PET-OMat-S+D3(BJ) (machine-learned potential) gives SnGeBi4Te8 [Cm] a softest optical mode frequency at q = 0 (negative if unstable) of 25.31 cm⁻¹. MACE-MPA-0 (machine-learned potential) predicts that Cu3 In1 O2 [P2] has a softest optical mode frequency at q = 0 (negative if unstable) of 27.48 cm⁻¹. DFT (PBE) gives Ag1 Co1 [P-6m2] a softest optical mode frequency at q = 0 (negative if unstable) of 88.65 cm⁻¹. DFT (PBE) predicts that Cr1 Ge1 Te2 [P-3m1] has a softest optical mode frequency at q = 0 (negative if unstable) of 68.63 cm⁻¹.